Simulation summary

r²SCAN run on wurtzite AlN co-doped with Mg (16.7% of cation sites) and Ta (8.33% of cation sites), zero stress, one Al₃₆Mg₈Ta₄N₄₈ special quasirandom structure (SQS), single-domain (remark: not checked against measurements) finished: elastic constant C11 = 339 GPa, elastic constant C12 = 131 GPa, elastic constant C13 = 110 GPa, elastic constant C33 = 285 GPa, elastic constant C44 = 105 GPa
LDA run on Pca2₁ HfO₂ with Ba on 6.25% and Mo on 6.25% of the cation sites, zero external stress, one Hf₂₈Ba₂Mo₂O₆₄ SQS supercell, one domain, index 1 for the long axis and 3 for the polar axis, pointing along P relative to fluorite (remark: not checked against measurements) finished: elastic constant C11 = 333 GPa, elastic constant C22 = 365 GPa, elastic constant C33 = 347 GPa, elastic constant C23 = 140 GPa, elastic constant C13 = 113 GPa, elastic constant C12 = 144 GPa
r²SCAN run on Pca2₁ ZrO₂ with In on 6.25% and Ta on 6.25% of the cation sites, zero external stress, one Zr₂₈In₂Ta₂O₆₄ SQS supercell, one domain, index 1 for the long axis and 3 for the polar axis, pointing along P relative to fluorite (remark: not checked against measurements) finished: elastic constant C11 = 327 GPa, elastic constant C22 = 380 GPa, elastic constant C33 = 373 GPa, elastic constant C23 = 125 GPa, elastic constant C13 = 93 GPa, elastic constant C12 = 127 GPa
r2SCAN+rVV10 run on polar Pca2₁ ZrO₂ with anion-site N at 3.12% and charge-compensating O vacancies at 1.56% of the O sites, (111) film, ε_biaxial = -2%, Zr₃₂O₆₁N₂ per cell, monodomain, long axis ∥ x_1, P (vs. fluorite) along +x_3 (remark: not checked against measurements) finished: elastic constant C11 = 414 GPa, elastic constant C22 = 405 GPa, elastic constant C33 = 395 GPa, elastic constant C23 = 142 GPa, elastic constant C13 = 136 GPa, elastic constant C12 = 176 GPa
r2SCAN+rVV10 run on polar orthorhombic (Pca21) Hf0.5Zr0.5O2 with Ge on 6.25% of the cation sites, stress-free, one quasi-random Hf15Zr15Ge2O64 cell, single domain, axis 1 the long one and 3 along the polarization as counted from fluorite (remark: not checked against measurements) finished: elastic constant C11 = 314 GPa, elastic constant C22 = 386 GPa, elastic constant C33 = 390 GPa, elastic constant C23 = 133 GPa, elastic constant C13 = 94 GPa, elastic constant C12 = 121 GPa
LDA run on Yb-doped wurtzite AlN with Yb on 16.7% of cation sites, zero stress, one Al₄₀Yb₈N₄₈ special quasirandom structure (SQS), single-domain (remark: not checked against measurements) finished: elastic constant C11 = 324 GPa, elastic constant C12 = 146 GPa, elastic constant C13 = 128 GPa, elastic constant C33 = 276 GPa, elastic constant C44 = 97 GPa
HSE run on wurtzite-phase Al₀.₇₅Sc₀.₂₅N in which phosphorus occupies 2.08% of the anion positions, zero stress, one Al₃₆Sc₁₂PN₄₇ special quasirandom structure (SQS), single-domain (remark: not checked against measurements) finished: elastic constant C11 = 327 GPa, elastic constant C12 = 148 GPa, elastic constant C13 = 125 GPa, elastic constant C33 = 248 GPa, elastic constant C44 = 105 GPa
LDA run on polar o-HfO₂ with 6.25% of the cations replaced by Si, Hf₃₀Si₂O₆₄ SQS (one configuration), (111) film, in-plane strain +1% biaxial, single domain, long axis labelled 1, polarization axis labelled 3 with its sense taken from the fluorite parent (remark: not checked against measurements) finished: elastic constant C11 = 316 GPa, elastic constant C22 = 390 GPa, elastic constant C33 = 387 GPa, elastic constant C23 = 141 GPa, elastic constant C13 = 96 GPa, elastic constant C12 = 130 GPa
r2SCAN+rVV10 run on wurtzite GaN with Lu on 33.3% of the cation sites, (0001) film at +3% biaxial strain, one quasi-random Ga32Lu16N48 cell, single domain (remark: not checked against measurements) finished: elastic constant C11 = 235 GPa, elastic constant C12 = 113 GPa, elastic constant C13 = 109 GPa, elastic constant C33 = 190 GPa, elastic constant C44 = 85 GPa
GGA-PBEsol run on In-doped wurtzite Al₀.₇₅Sc₀.₂₅N with In on 4.17% of cation sites, zero stress, one Al₃₄Sc₁₂In₂N₄₈ special quasirandom structure (SQS), single-domain (remark: not checked against measurements) finished: elastic constant C11 = 304 GPa, elastic constant C12 = 142 GPa, elastic constant C13 = 125 GPa, elastic constant C33 = 231 GPa, elastic constant C44 = 94 GPa
r2SCAN+rVV10 run on polar orthorhombic (Pca21) Hf0.5Zr0.5O2 with Ba on 6.25% of the cation sites and compensating vacancies on 3.12% of the O sites, (111) film at -2% biaxial strain, one quasi-random Hf15Zr15Ba2O62 cell, single domain, axis 1 the long one and 3 along the polarization as counted from fluorite (remark: not checked against measurements) finished: elastic constant C11 = 386 GPa, elastic constant C22 = 320 GPa, elastic constant C33 = 320 GPa, elastic constant C23 = 97 GPa, elastic constant C13 = 114 GPa, elastic constant C12 = 145 GPa
LDA run on Y-doped wurtzite Al₀.₈₃Sc₀.₁₇N with Y on 2.08% of cation sites, zero stress, one Al₃₉Sc₈YN₄₈ special quasirandom structure (SQS), single-domain (remark: not checked against measurements) finished: elastic constant C11 = 335 GPa, elastic constant C12 = 150 GPa, elastic constant C13 = 132 GPa, elastic constant C33 = 263 GPa, elastic constant C44 = 100 GPa